Computed values

Within Boltzmann equation in PET-OMat, on a structure that the potential relaxed and DFT didn't, Sr3Mg3Mn2Pt4O18 (#12) (temperature: 300) is found to have a mean ratio of phonon linewidth to phonon frequency at 300 K from the Boltzmann equation with MLIP force constants of 1.24 %, a κC/(κP + κC) at 300 K (phonon BTE, ML potential) of 5.17 %, a MLIP-BTE ratio of four-phonon to total scattering for heat-conducting modes at T = 300 K of 5.7 % and a MFP below which phonons contribute 50% of κ_lat at 300 K (ML potential, BTE) of 21.2 nm.

Within Boltzmann equation in PET-MAD, on a structure that the potential relaxed and DFT didn't, K2CN2 (C2/m) (temperature: 300) is found to have a mean ratio of phonon linewidth to phonon frequency at 300 K from the Boltzmann equation with MLIP force constants of 8.06 %.